First-principles data

PET-OMAD-S (machine-learned potential) gives ZrO₂ [P4₂/nmc] a G_Hill of 80.47 GPa, a Young's modulus E in the Hill approximation of 210.5 GPa, a C11 of 362.0 GPa, a C12 of 207.0 GPa, a C13 of 64.38 GPa and a C33 of 296.7 GPa. When it is measured, the Young's modulus is 200 GPa (tetragonal (Y-TZP), ceramic, yttria-stabilised). When ZrO2 (phase not stated) is measured, the shear modulus is 95 GPa (ceramic, 298 K, dense, CaO-stabilised).
DFT-PBE gives GaCd₂Ni₃ [P4/mmm] a formation enthalpy of -0.12 eV/atom.